At the r2SCAN+U+rVV10 level, copper(II) molybdate-III (space group P-1, No. 2) shows a net magnetic moment of 0.0 μB/atom.

According to HSE, the cadmium zinc aluminum selenide Cd3Zn7Al4Se15 (space group Cm, No. 8) has a theoretical band gap of 2.5 eV.

At the r2SCAN+rVV10 level, CaCdGe2N4 (space group Pc, No. 7) shows a volume of 13 Å³/atom.

At the r²SCAN level, CsRh3O6 (space group P41) shows a shear modulus of 31 GPa and a Young's modulus of 86 GPa.

According to r²SCAN, the (0001) surface of CaSnO3 (space group R-3) has a surface energy of 0.9 J/m2.

According to r²SCAN, the (110) surface of BiAsO3 (space group P21212) has an ionization energy of 5.6 eV.

According to r²SCAN, a neutral oxygen-site vacancy in lead iridium oxide Pb2Ir2O7 (space group Fd-3m, No. 227) has a change of the net moment by a vacancy of 0.00 μB.

At the r²SCAN level, the (10-10) surface of Zr2GaN (space group P63/mmc) shows an adsorption energy of CO by r2SCAN of -1.79 eV.